First-principles data

the reactant complex (RC) for TiCl4 + CH3CH(CH3)OH → Ti(CH3CH(CH3)O)Cl3 + HCl (protolysis, gas phase) (spin-zero state) was studied in ωB97X-D3(BJ), where its hydrogen–chlorine distance for the bond that the reaction forms equals 2.58 Å and its bond order (Mayer) of the H–Cl bond formed on going from reactants to products equals 0.03. the gas-phase abstraction CuCl + H → Cu + HCl was studied in ωB97X-D3(BJ), where its H–Cl internuclear separation for the new bond in the second-listed product equals 1.28 Å and its Mayer bond order of the new H-Cl bond in the second product equals 0.99. Within ωB97X-D3(BJ), the transition state of the gas-phase reaction HfCl4 + Si(OH)(CH3)(OSiH3)2 → Hf(OSi(CH3)(OSiH3)2)Cl3 + HCl (singlet path; second reactant: a molecular model of a silanol beside a methyl; surface modeled: a low-k organosilicate) (remark: another of the model's groups binds in the highest saddle, which may lie too low) is found to have a length of the forming H–Cl bond of 1.41 Å and a Mayer bond index for the forming H-Cl bond of 0.69. the transition state of the gas-phase reaction HfCp2Cl2 + Si(OH)2(OSiH3)2 → Hf(OSi(OH)(OSiH3)2)Cp2Cl + HCl (singlet path; second reactant: a molecular model of a geminal silanol; surface modeled: silica) was studied in ωB97X-D3(BJ), where its length of the forming H–Cl bond equals 1.64 Å and its Mayer bond index for the forming H-Cl bond equals 0.44.